DFT results

Compound, Symmetry, Method, "⟨dNN⟩ (Sn site, 6-fold coordination) [angstrom]"
SnTiTe4, P2/m, rev-vdW-DF2, 3.007
Zn2TiSnO6, C2/m, GGA-PBE, 2.088
HfSn2GeO8, Cm, GGA-PBE, 2.075
SnMgK2F6, C2/m, GGA-PBE, 2.410
HfSnS4, C2/m, rev-vdW-DF2, 2.592